Computed values

With r2SCAN, we obtain for CdCl₆Os [R3̄] a density of 4.610 g/cm3, a mean nearest-neighbor separation of 2.378 Å, a unit-cell edge length a of 6.168 Å, a length of lattice vector c of 16.90 Å and a mean first-shell distance at the Cl site of 2.337 Å. With PBEsol, we obtain for FeInMn₆O₂ [Fm3̄m] (under biaxial strain of -2.4% in the (001) plane) a calculated bandgap of 0.00 eV. Calculations on MgV5O12 [C2] (+1% uniaxial strain along [100]) with r2SCAN+rVV10 yield a net magnetic moment μ of 0.17 μB per atom. Calculations on WTiSi2C4 [P3m1] (P3m1 order with 30% unlike pairs) with PBEsol yield a total energy with respect to the P3m1 configuration with 20% unlike-atom pairs of 32.74 meV/atom. Calculations on CoInMn₂ [F4̄3m] with PBEsol (remark: doubtful) yield an atomic volume of 13.3 Å3/atom. Calculations on Ga₂MgN₄Sn [Pmm2] with PET-MAD-S 1.6 (machine-learned potential) (remark: without LO-TO splitting) yield a highest Γ-point phonon frequency of 763 cm^-1. With MVS, we obtain for InKSe [P2₁/m] (fixed KInPo cell) a calculated bandgap of 0.00 eV. With vdW-DF-C09, we obtain for Ni₂W [C2/m] a mean density of states in a window of roughly ±0.2 eV centred on EF of 0.869 states/eV per atom. With r2SCAN, we obtain for CdF₆Hf [Fm3̄m] a median optical excitation energy of 13.10 eV. Calculations on Ge₅Nb₃Sn [C2] (fixed V₃SnGe₅ cell) with HSE06 yield a calculated bandgap of 0.00 eV. With HSE06, we obtain for Ba₂CuO₇Si₂ [P4̄2₁m] (at a pressure of 4 GPa) a ΔV/V0 of -3.981 %. With r2SCAN, we obtain for B₂CoMn [Pmc2₁] (at a pressure of 6 GPa) a mean density of states in a window of roughly ±0.4 eV centred on EF of 0.457 states/eV per atom, a near-EF spin polarization of -43.98 %, a polycrystalline shear modulus in the Voigt-Reuss-Hill approximation of 167.2 GPa, a Young's modulus E in the Hill approximation of 420.4 GPa, a largest local spin magnetic moment μ_spin of 2.178 Bohr magnetons and a Poisson's ratio (Voigt–Reuss–Hill average) of 0.258. Calculations on Au₂Ni [C2/m] (at a pressure of 16 GPa) with PBEsol+DMFT yield a maximum PM-phase persistent d-shell moment of 0.313 Bohr magnetons, a maximum instantaneous local moment of a d shell of 1.000 Bohr magnetons and a quasi-particle mass in units of the bare band mass of 2.066. With r2SCAN, we obtain for BCu₂InO₄ [I4̄] a mean density of states in a window of roughly ±0.2 eV centred on EF of 0.461 states/eV per atom. Calculations on MgZnSSe [Pm] (-1.6% biaxial strain in the (001) plane) with r2SCAN yield a calculated minimum direct band gap of 2.587 eV. Calculations on carbon dioxide [Fm3̄m] with TM (remark: doubtful: it includes the strain energy of another functional's geometry) yield a relative energy E_rel (reference: P42/mnm structure) of 3491 meV/atom. With r2SCAN, we obtain for Al₂As₃In [Cmc2₁] (uniaxial strain ∥ [001]: -1.5%) a strain energy per atom of 2.313 meV/atom and a stress along the uniaxial loading direction (positive for tension) of -2.014 GPa. With PBEsol, we obtain for InGaAl3Sb5 [Cm] a direction-averaged hole mass mh (harmonic mean) of 0.114 mₑ. With LDA, we obtain for MoSe2 [P-6m2] a conduction-band effective mass of 0.57 mₑ. In the lab, MoSe2 (P63/mmc) shows an electron mass of 0.8 m_e (monolayer). Calculations on CoCu3In4 [P4/mmm] with MACE-MPA-0 (machine-learned potential) (remark: doubtful: it relaxed to a cell whose proportions differ from the given one's by over 8%; without LO-TO splitting) yield a highest Γ-point phonon frequency of 156 cm^-1. With r2SCAN, we obtain for BaGeIrO₆ [P312] a near-EF spin polarization of 79.95 % and a largest local spin magnetic moment μ_spin of 1.535 Bohr magnetons. Calculations on ordered In₀.₇₅Ga₀.₁₂₅Al₀.₁₂₅N [P3m1] with GFN1-xTB (tight binding) yield an atomic volume of 16.0 Å3/atom. Calculations on MnSe₅Ta [P2₁/m] with r2SCAN+rVV10 (remark: not the ground state) yield a mean density of states in a window of roughly ±0.4 eV centred on EF of 0.262 states/eV per atom, a near-EF spin polarization of 63.26 % and a largest local spin magnetic moment μ_spin of 3.788 Bohr magnetons. With SOGGA11, we obtain for Ge₈MoV₃ [Immm] (remark: doubtful: it includes the strain energy of another functional's geometry) an E_f of -0.22 eV per atom. Calculations on CuIr₃Si₄Zr₂ [P4̄m2] with HSEsol yield a mean density of states in a window of roughly ±0.2 eV centred on EF of 0.317 states/eV per atom. With GAM, we obtain for NbRu4Mo5 [P4/mmm] a mean density of states in a window of roughly ±0.2 eV centred on EF of 1.423 states/eV per atom. Calculations on B₄Cr₂InMo [Pmmm] with N12 yield a calculated bandgap of 0.00 eV. Calculations on C₁₂H₁₀AgN₁₂ [P1̄] with rVV10 yield an atomic volume of 11.2 Å3/atom. Calculations on ordered Cd₀.₅Hg₀.₅Se₀.₇₅S₀.₂₅ [Pm] with PBEsol yield an atomic volume of 27.7 Å3/atom. Calculations on ordered ZnS₀.₆Se₀.₄ [Cm] with PBEsol yield an atomic volume of 20.5 Å3/atom. Calculations on MnPt₉Ta₂ [P4/mmm] with SevenNet-l3i5 (machine-learned potential) yield an E_f of -0.58 eV per atom. With HSE06, we obtain for Ir₂Mo [P6/mmm] (remark: doubtful: it includes the strain energy of another functional's geometry) an E_f of -0.06 eV per atom.